| crystal | space group | theory | average volume per atom [Å^3/atom] |
|---|---|---|---|
| orthorhombic Eu$_3$Cu$_2$Se$_4$ | Pnnm | r2SCAN | 25 |